Ge$_2$Al$_2$O$_5$ (space group P$\bar{3}$m1, #164) by r2SCAN+rVV10 => formation energy per atom -1.87 eV per atom
SrZrSi2 (space group Amm2) by PET-OMat-S (machine-learned potential) => formation energy per atom -0.43 eV per atom